When Ga diffusion along the Σ3(111)[1-10] symmetric tilt GB in fcc Cu is calculated with RPBE (remark: the same calculation in r2SCAN missed its lab check), the energy of the substitutional Ga above the most stable state of Ga there is 0.00 eV and the energy of the pair of substitutional Ga and a vacancy on Cu sites above the most stable state of Ga there is 0.89 eV. When an Ag_{B} center in tantalum diboride in P6/mmm is calculated with RPBE on r²SCAN geometries (remark: not checked against measurements), the solution energy (against bulk Ag and bulk B) is 4.70 eV. We ran TASK on a near-interface O interstitial at Al2O3 on GaN(0001) (d = 2.9 Å into a-Al2O3 from interface 2 (GaN N face (000-1) / Al2O3), 2×Al + 1×O in the 0 state, 4×Al in the -2 state) (remark: one site in one model; shallow levels aren't counted; its depth differs with its charge) and found that its stable charge with the Fermi level at the VBM of GaN is 0.00 e and its stable charge with the Fermi level at the CBM of GaN is -2 e. When Cr hopping between interstitial positions in hafnium in P6_3/mmc is calculated with optB86b-vdW on r²SCAN geometries (remark: not checked against measurements; activation energies built on it missed their lab check), the migration barrier (along [001]) is 0.11 eV and the migration barrier (in all three dimensions) is 0.39 eV. When V_O + 2 F near the a-HfO2/a-Al2O3 interface (within non-crystalline Al2O3, 0.1 Å from interface no. 1) is calculated with hybrid DFT (HSE06) (remark: one site in one model; its depth differs with its charge), the net spin moment (charge state 0) is 0.00 μB. We ran rev-vdW-DF2//r²SCAN+rVV10 on the reaction O(g) → O(surface) on iridium (111) surface, bare before adsorption, with 15.7 × 10¹⁴ O atoms/cm² adsorbed (0.76 nm^2 surface supercell) (remark: r2SCAN+rVV10 missed its lab check; a rebuilt layer, which a real surface needn't reach) and found that its mean reaction energy (from zero up to this coverage) is -4.30 eV. We ran r²SCAN+rVV10 on the etch step *YF2 + *O + HF(g) + H2O(g) → *YF2-F + *O-H + H2O(g) (HF splitting its H-F bond over YF2 and O, with H2O as the proton's relay) on fluorinated bixbyite Y2O3(111), with 9.3 F per nm² (r(Y–O) 2.20, 2.22, 2.28 and 2.33 Å, r(Y–F) 2.29 and 2.38 Å in the initial state, 1.94 nm² cell) (remark: the surface has many forms, and lower ones may exist) and found that its zero-point correction to the co-adsorption energy of both molecules before reaction is 0.18 eV and its zero-point correction to the reaction energy (from the separated reactants to the separated products) is 0.11 eV. When CHCHCHC* → CCHCHC* + H* on Al/Ru-terminated RuAl(110) is calculated with rev-vdW-DF2 (remark: this method missed its lab check), the activation barrier from the adsorbed reactant is 0.19 eV. When an oxygen vacancy close to the interface between SiO2 and the polar faces of 4H-SiC (model 3) (0.6 Å into the amorphous SiO2 from interface 2, the C face, (000-1), of 4H-SiC against SiO2, total charge 0, reaction: Si-C + H2O → Si-OH + H-C) is calculated with HISS (remark: one path at one site in one model; the bonds that change differ from those named; may include a change elsewhere in the stack; not checked against measurements), the forward barrier is 3.14 eV, the reverse barrier is 3.30 eV and the reaction energy (final less initial state) is -0.16 eV. We ran DFT (r2SCAN) on hafnia in Pca2_1 (polar orthorhombic cell, lattice parameters b < c < a, shear along [010] on (001), other stresses fully relaxed) (remark: this method missed its lab check; the crystal gives way abruptly) and found that its ideal shear strength (first peak of the true stress) is 9.55 GPa. We ran DFT (r2SCAN) on bulk diffusion of zirconium in bcc molybdenum (remark: this method missed its lab check) and found that its migration barrier of the pair of substitutional Zr and a vacancy on Mo sites is 1.47 eV. When CH3CH* → CH3C* + H* on Hf/N-terminated HfN(100) is calculated with optB88-vdW//rev-vdW-DF2 (remark: the same calculation in rev-vdW-DF2 missed its lab check), the activation barrier from the adsorbed reactant is 1.44 eV. We ran harmonic transition-state theory on RPBE//rev-vdW-DF2 on the reaction Al(hfac)(CH3)* → Al(CH3)* + hfac* on Al/Cu-terminated η2-CuAl(001) (axes b < c < a) (hfac: hexafluoroacetylacetonate) (remark: a lower path, on which other bonds change too, may exist) and found that its log10 of the forward rate constant in s⁻¹ (200 °C) is -5.1, its log10 of the forward rate constant in s⁻¹ (300 °C) is -1.8, its log10 of the forward rate constant in s⁻¹ (400 °C) is 0.6 and its log10 of the backward rate constant in s⁻¹ (300 °C, per site at unit coverages) is 4.3. When the elementary step CH3N(CH)CH3* → N(CH3)2* + CH* over Al/Cu-terminated CuAl2(101) (θ phase) is calculated with harmonic transition-state theory on RPBE//rev-vdW-DF2, the log10 of the forward rate constant in s⁻¹ (200 °C) is 6.2, the log10 of the forward rate constant in s⁻¹ (300 °C) is 7.5, the log10 of the forward rate constant in s⁻¹ (400 °C) is 8.5 and the log10 of the backward rate constant in s⁻¹ (300 °C, per site at unit coverages) is 1.8. When the reaction WF6* → WF5* + F* on Si-terminated tetragonal WSi2(112) precovered with 6.4 Cl per nm² (1.24 nm² cell) is calculated with harmonic transition-state theory on optB88-vdW//rev-vdW-DF2 (remark: the same calculation in rev-vdW-DF2 missed its lab check on clean surfaces' barriers; the surface itself rearranges; the layer has a lower arrangement that the search missed; may include a further rebuilding of the surface; may be too fast, as any rise to the separated fragments isn't counted), the log10 of the forward rate constant in s⁻¹ (200 °C) is 6.3, the log10 of the forward rate constant in s⁻¹ (300 °C) is 7.3 and the log10 of the forward rate constant in s⁻¹ (400 °C) is 8.0. We ran hybrid DFT (HSE06) on an O vacancy near the interface of SiO2 on Si0.75Ge0.25(110) strained to Si (4.3 Å into the amorphous SiO2 from interface 1, at a site bonded to 2 Si) (remark: one site in one model) and found that its net spin moment (charge state +1) is 1 μB, its shortest distance across the vacancy, Si-Si (charge state +1) is 5.13 Å and its largest Hirshfeld spin of one atom, on Si (charge state +1) is 0.67 μB. When the S–vacancy pair moving on the P sublattice in ZB indium(III) phosphide (path: the lowest for long-range travel, charge +2) is calculated with DFT (r2SCAN) (remark: the pair may not be bound), the migration barrier is 2.29 eV. When a single Au adatom at a B step (with a triangular microfacet) of Zr(0001) is calculated with transition-state theory on PBEsol (remark: the same calculation in r2SCAN+rVV10 missed its lab check on barriers), the rate per path of hopping along the step's foot (25 °C) is 2.3e+07 s⁻¹, the rate per path of hopping along the step's foot (100 °C) is 2e+08 s⁻¹, the rate per path of hopping along the step's foot (250 °C) is 2.3e+09 s⁻¹ and the rate per path of hopping along the step's foot (400 °C) is 8.7e+09 s⁻¹. When Si3H8 on NiSi(111) (Ni/Si termination) precovered by N,N′-diisopropylacetamidinate at 1.3 per nm² (1.54 nm² cell, iPr-amd: N,N'-diisopropylacetamidinate) is calculated with rev-vdW-DF2 (remark: this method missed its lab check on clean surfaces; an adsorbed state may be short-lived; only a state on top of the layer, and a chemisorbed one may have been missed; it may split as it lands), the adsorption energy (negative if bound) is -0.52 eV. When an interfacial As dangling bond backed by three Ga, with F added, in HfO2/GaAs(110) (0.9 Å from interface 1 into the GaAs, whose upper (110) face abuts HfO2) is calculated with HISS (remark: one site in one model; shallow levels aren't counted; a lower structure may be missing; the passivant doesn't stay bonded at the defect; the defect moves or rebonds away from this site), the stable charge across the gap of GaAs is -2 e. We ran r²SCAN-D4/SMD//B3LYP-D4 on the aqueous cleavage of the Si-N bond of Si(OH)3-NHSiH3 (a cluster model of silicon nitride) by water (4 further explicit waters, in pure water, an alternative to the lowest path found, associative path) (remark: this method missed its lab check; ωB97M-V's Si-N barriers are far below those from measured etch rates) and found that its Gibbs energy barrier at 25 °C (largest rise from the reactants or any minimum reached first) is 73.5 kJ/mol. We ran B3LYP-D4/C-PCM on the first transition state in the aqueous cleavage of the Si-N bond of SiF3-NHSiH3 (a cluster model of silicon nitride) by HF (1 further explicit water, etchant at 1 mol/L, associative path; at this point: Si-F forms and H transfer) and found that its Si-N distance (bond to the leaving group) is 1.683 Å, its magnitude of the imaginary frequency is 207 cm-1, its Si-F distance (forming bond) is 2.195 Å and its angle between the forming bond and the bond to the leaving group is 82 degrees. We ran dielectric-dependent r²SCAN hybrid on r²SCAN geometries on Cu on Ga's site at the threading mixed (a+c) dislocation in GaN in P63mc (Burgers vector 1/3⟨11-23⟩, line along [0001], glide plane (1-100), lowest core structure found, one defect per 10.4 Å of line) (remark: the same calculation in r2SCAN missed its lab check in Si; may not be converged with the cell's size) and found that its binding energy to the dislocation (positive if they attract, charge -1) is 1.95 eV. We ran r²SCAN+rVV10 on rescaled rev-vdW-DF2 geometries on hydrogen ingress at the (10-10) face of ruthenium (H coverage 10.1 nm⁻² (7 per cell), least strongly bound atom, lowest-energy subsurface site at depth ≤ 2.15 Å → lowest-energy site at depth 2.15–4.3 Å, others stay on the surface) (remark: not checked against measurements; the saddle leads to a state with another adatom moved) and found that its overall barrier (without zero-point energy) is 0.67 eV. We ran LAK on r²SCAN geometries on an O atom (bonded to 2 In and 1 Ga; to 2 In and 2 Ga without the defect; 3.10 Å from the defect) at interstitial H (charge +1; as a hydroxyl; nearest metals Ga at 2.2 Å, Ga at 2.4 Å, Ga at 2.5 Å, In at 2.9 Å and Ga at 3.3 Å) in amorphous indium-gallium oxide (1:2 In:Ga) (remark: such values missed their lab check; a learned potential made the glass) and found that its quadrupole coupling C_Q of ¹⁷O is 4.02 MHz. We ran r²SCAN+rVV10 on a single palladium atom on the (111) face of aluminum (remark: this method missed its lab check on barriers) and found that its hopping diffusion barrier in the easiest direction is 0.057 eV. When the recoil ejection of GeCl from the surface of Ge(100)-(2×1), with one Cl on each dimer atom (kick 25° from the outward normal at a random open azimuth to the group GeCl as a whole, which has 3 Ge-Ge bonds to the surface and whose Ge lies 2.03 Å below the highest atom, 1.28 nm² cell at 0 K) is calculated with DFT (r2SCAN) (remark: Bader's method divides the host's own bonds unreliably), the Bader charge of the kicked Ge (before the kick) is 0.48 e and the mean Bader charge of the Ge bonded to it (before the kick) is 0.15 e. When a Si atom (bonded to 3 O at 1.62 to 1.63 Å and 1 Si at 2.37 Å; 1.2 Å from the defect's centre; 5.2 Å into the amorphous SiO2 from the interface) at an O vacancy (charge 0; 5.7 Å into the amorphous SiO2 from the interface) in a stack of simulation model 2 of a non-crystalline SiO2 layer over non-crystalline InGaZnO4 is calculated with r²SCAN ΔSCF on HSE06 geometries (remark: atoms' shifts narrowly missed their lab check; one small model of the interface; the frozen core made Si's shifts 12% too large in test molecules), the core-level Si 2p binding-energy shift (relative to the mean line inside the amorphous SiO2 without the defect) is -0.70 eV. We ran r²SCAN+rVV10 on the reaction H2 → H* + H* (dissociative adsorption) on uncovered rutile TiO2(110) (periodic surface cell, 1.15 nm²) (remark: sensitive to the slab's thickness) and found that its H-O distance at the transition state (a bond that the reaction forms) is 1.23 Å, its H-Ti distance at the transition state (a bond that the reaction forms) is 1.91 Å, its H-H distance at the transition state (a bond that the reaction breaks) is 1.01 Å and its lower bound on the transition state's imaginary frequency is 1000 cm-1. We ran rev-vdW-DF2 on the splitting of surface-bound CH2CHCH2 into surface-bound CH2CHCH and H on the Al/Ir-terminated (110) face of IrAl already carrying 3.9 adsorbed aluminum atoms per square nanometer (cell cross-section 1.02 nm^2) (remark: not checked against measurements) and found that its reaction energy (each species adsorbed separately) is -0.22 eV. When a La_{Hf} center in zircon-type hafnium orthosilicate (charge 0, spin 1/2, about C1 symmetry, nucleus: O with 1 Si at 1.59 Å, 1 Hf at 2.11 Å and 1 La at 2.45 Å, 2.41 Å from the atom with the most spin) is calculated with r²SCAN on HSE06 geometries (remark: the defect's images may have set the spin's place; in a test radical the isotropic part was over 25% off the all-electron value), the isotropic ¹⁷O hyperfine coupling a is -10.5 MHz and the axial ¹⁷O hyperfine coupling b (A∥ = a + 2b) is -18.5 MHz. We ran TASK on an O vacancy near the interface of a SiO2 layer on the polar faces of Al0.25Ga0.75N (SiO2/Al0.25Ga0.75N interface #2 (N-polar, (000-1)), 1.4 Å on the amorphous SiO2 side, bonded to 2 Si) (remark: one site in one model; a metastable level in HSE06; not converged with the cell's size; the same calculation in HSE06 missed its lab check) and found that its transition level above valence band of Al0.25Ga0.75N (+2/+1) is 2.31 eV.